When Se3SnSr (space group P63mc) is calculated with r2SCAN, the formation enthalpy is -0.96 eV per atom.
We ran HSE06@PBE on LaNb2O8Y (space group C2) (+1.12% shear strain between [001] and [010]) and found that its calculated band gap is 5.72 eV.
We ran PBEsol on a freestanding sheet of Al4SSe2Te and found that its electron band mass is 0.45 mₑ.
When Fe3Ge5HfMn3Si (space group P2) (+1.6% biaxial strain in the (100) plane) is calculated with PBEsol, the unit-cell parameter a is 4.928 Å, the unit cell dimension b is 8.086 Å, the cell parameter along the c axis is 5.039 Å, the crystallographic density Dx is 8.623 g/cc, the avg. NN distance rNN is 2.503 Å and the minimum first-shell coordination distance d_min of Ge is 2.463 Å.
We ran LDA on Al3As4In2Sb (space group R3m) (remark: doubtful: the gap is so narrow that the bands may be inverted) and found that its electron band mass is 0.04 mₑ.
We ran PBEsol on Pb5S5SeZn (space group P2) and found that its average volume per atom is 25.6 A^3/atom.
When hafnium titanate (HfTiO4) (space group Pc) is calculated with GW (G0W0@PBE), the calculated minimum direct energy gap is 4.903 eV.
When S4TeZn5 (space group R3m) is calculated with PBE+D3(BJ) (remark: doubtful: the gap is so narrow that the bands may be inverted), the harmonic average of the effective mass of holes over crystal directions is 0.263 mₑ.
When AlGa2P3 (space group P3m1) is calculated with PBE, the electron band mass is 0.39 mₑ.
We ran PBE on AuInO3 (space group C2/c) (-3% biaxial strain in the (010) plane) and found that its ε⊥ (normal to the (010) plane) is 1.377 %.
When AuO6ScSn2 (space group Pmm2) (at 5 GPa) is calculated with PBEsol, the average volume per atom is 12.8 A^3/atom.
We ran r2SCAN on Ag11CuSn4 (space group Fmm2) (-3% biaxial strain in the (010) plane) and found that its average volume per atom is 18.1 A^3/atom.
We ran GW (G0W0@LDA) on wurtzite CdS (space group P63mc) and found that its calculated minimum direct energy gap is 1.987 eV. Experimentally, it has a band gap of 2.53 eV (wurtzite, 300 K).
When tantalum ditelluride (TaTe2) (space group P63/mmc) is calculated with PBE+D3(BJ), the crystallographic density Dx is 9.366 g/cc, the avg. NN distance rNN is 2.789 Å, the unit-cell parameter a is 3.625 Å, the cell parameter along the c axis is 13.59 Å and the average distance from the Te site to its 3 nearest neighbors is 2.789 Å. In experiments on TaTe2 (C2/m), the density is 9.4 g/cm³.
We ran PBE on AgBaNaSe4Sn (space group C2) (at 1 GPa) (remark: doubtful) and found that its ε(0) is 13.4.
We ran optB86b-vdW on S2ScTa (space group P-3m1) and found that its DOS near EF (about ±0.2 eV) is 0.311 states/eV per atom and its ⟨vF⟩ is 3.181 10⁵ m/s.